Computed values

We ran GGA-PBEsol on Co_5 on β-Si3N4(10-10) (4.5 NH2 nm⁻² and 4.5 NH nm⁻²) (most stable cluster geometry obtained, surface reaction not included) (remark: the same calculation in r2SCAN+rVV10 missed its lab check; rests on an intact structure that is metastable against reacting with the surface) and found that its energy per atom relative to the bulk metal is 2.25 eV, its binding energy per atom against free atoms (positive if bound) is 3.57 eV and its energy to split into adsorbed clusters of 3 and 2 atoms is 3.07 eV.